Computed values

Within r2SCAN+rVV10, the (110) facet of Mg2CdN2 (space group #139) (film 8.8 angstroms in thickness) is found to have a CBM depth below vacuum of 3.60 eV.
Within DFT (PBEsol), the (100) surface of Ba2Y2Ge2O (space group I4/mmm) (4.6 Å film) is found to have a CBM depth below vacuum of 2.10 eV.
Within GAM, a sheet of CdHgTe2 (space group P21/c) (1 layer) is found to have a CBM depth below vacuum of 3.97 eV.
Within DFT (r2SCAN), the (100) facet of Ag3AsS4 (space group #121) (film 5.6 angstroms in thickness) is found to have a CBM depth below vacuum of 4.18 eV.
Within DFT-LDA, an ultrathin sheet of Sc2BiSbTe6 (space group #8) (1L) (remark: doubtful) is found to have a CBM depth below vacuum of 4.64 eV.
Within DFT (r2SCAN), the (11-20) facet of La2NiZnO6 (space group #148) (film 11.0 angstroms in thickness) is found to have a CBM depth below vacuum of 5.53 eV.
Within hybrid DFT (HSE06), the (010) facet of Sr2HfTe4 (space group #55) (film 19.7 angstroms in thickness) is found to have a CBM depth below vacuum of 3.43 eV.
The (111) facet of Cs2MnBr6 (space group #225) (film 12.2 angstroms in thickness) was studied in EV93, where its CBM depth below vacuum equals 4.79 eV.
The (010) facet of SrMg2O3 (space group #71) (film 8.3 angstroms in thickness) was studied in hybrid DFT (HSE06), where its CBM depth below vacuum equals 1.37 eV.
Within hybrid DFT (HSE06), the (100) facet of Cs2AuH5 (space group #107) (film 12.4 angstroms in thickness) is found to have a CBM depth below vacuum of 1.21 eV.
The (100) facet of ordered Mg0.2Zn0.8Se (space group #82) (film 9.0 angstroms in thickness) was studied in BEEF-vdW, where its CBM depth below vacuum equals 4.61 eV.
Within mBEEF, a (11-20) slab of MgCu2Se2 (thickness ≈ 8 Å, indices referred to the ordered cell, S substituted for the outermost Se) is found to have a CBM depth below vacuum of 3.74 eV.
The (100) surface of Tl5BiTe4 (space group C2/m) (9.6 Å film) was studied in HISS, where its CBM depth below vacuum equals 3.11 eV.
Within DFT (PBEsol), the (010) facet of Ge5S2Se2Te (space group #8) (film 7.8 angstroms in thickness) is found to have a CBM depth below vacuum of 4.10 eV.
The (110) surface of In2SnS (space group I-42d) (4.4 Å film) was studied in HSE03+SOC, where its CBM depth below vacuum equals 3.54 eV.
Within DFT-LDA, an ultrathin sheet of TiBr2 (space group #12) (2-layer stack) is found to have a CBM depth below vacuum of 4.25 eV.
The (11-20) facet of RbScTe2 (space group #194) (film 8.5 angstroms in thickness) was studied in GAM, where its CBM depth below vacuum equals 2.85 eV.
Neutral antisite platinum on the selenium sublattice (PtSe) (site 1 of 2) in a sheet of ordered PtS0.5Se1.5 (24-atom simulation cell) was studied in DFT (PBEsol), where its CBM depth below vacuum equals 4.48 eV.
An ultrathin sheet of SbInSeTe2 (space group #160) (2-layer stack) was studied in rev-vdW-DF2 (remark: doubtful), where its CBM depth below vacuum equals 4.52 eV.
The (100) facet of RbLi2F3 (space group #139) (film 5.8 angstroms in thickness) was studied in WC, where its CBM depth below vacuum equals 0.34 eV.
Within DFT (r2SCAN), the (001) facet of BaSnS3 (space group #62) (film 14.5 angstroms in thickness) is found to have a CBM depth below vacuum of 3.65 eV.
Within EV93, the (11-20) facet of YScCSe (space group #160) (film 8.9 angstroms in thickness) is found to have a CBM depth below vacuum of 2.75 eV.
The (10-10) facet of Pb3Sn3S2Se4 (space group #164) (film 7.3 angstroms in thickness) was studied in HISS, where its CBM depth below vacuum equals 4.13 eV.
Within HISS, a chlorine dopant on a sulfur site (ClS) in a sheet of SrS2O6 (dopant: Cl, 12.5%) (remark: doubtful) is found to have a CBM depth below vacuum of 4.22 eV.